Calculated properties

Compound & Space group & Functional & Calculated VBM–CBM gap [eV] \\
\hline
Al5P3As2 & C2 & HISS & 2.5 \\